Computed values

DFT (PBEsol) run on CaP4 (#14) finished: elastic Debye temperature θ_D = 357.2 K
DFT (r2SCAN) run on Hg6SeTe5 (#156) finished: ρ = 7.691 g/cm³, average nearest-neighbor distance ⟨d_NN⟩ = 2.804 Å, lattice parameter a = 4.599 Å, unit-cell parameter c = 22.64 Å, average distance from the Hg site to its 4 nearest neighbors = 2.822 Å
MACE-MPA-0 (machine-learned potential) run on CaPdBi2O6 (#146) finished: enthalpy of formation = -1.47 eV per atom
DFT (PBEsol) run on Mg3La (#139) finished: phonon-limited basal-plane resistivity at 300 K = 53.25 μΩ·cm, phonon-limited electrical resistivity ρ_c at 300 K = 51.02 μΩ·cm, λ_ep = 0.352, electron MFP at 300 K = 5.452 nm
SevenNet-l3i5 (machine-learned potential) run on BaHBrCl (#6), at 2 GPa finished: lowest optical-branch frequency at the BZ center (negative for an imaginary mode) = 41.52 cm^-1
hybrid DFT (HSE06) run on FeMn2Pt2Ni4 (#71) (remark: not the ground state; doubtful: it relaxed to a cell whose proportions differ from the given one's by over 8%) finished: V/N = 13.4 Å3/atom
SevenNet-0 (machine-learned potential) run on tetragonal SiS2 (#122) finished: enthalpy of formation = -0.64 eV per atom [lab value: SiS2 (Ibam): formation enthalpy -250.6 kJ/mol (298 K)]
hybrid DFT (HSE06) run on Be2HgZnSe4 (#8), shear strain of +5.4% between the [100] and [010] directions finished: theoretical minimum direct energy gap = 2.046 eV
DFT (r2SCAN) run on Lu4Au3Li (#123) finished: second-order elastic constant C33 = 91.74 GPa, second-order elastic constant C44 = 36.07 GPa, Poisson's ratio (Hill) = 0.275, polycrystalline longitudinal elastic wave velocity v_l = 3.092 km/s, transverse acoustic velocity v_T in polycrystalline form = 1.723 km/s, elastic Debye temperature θ_D = 203.7 K
hybrid DFT (HSE06) run on Ta4RuCo (#97) finished: lowest optical-branch frequency at the BZ center (negative for an imaginary mode) = 79.14 cm^-1
DFT (r2SCAN) run on HfTiW6 (#65) finished: V/N = 16.3 Å3/atom
DFT (PBEsol) run on Sc2TiO5 (Cmcm) finished: V/N = 12.3 Å3/atom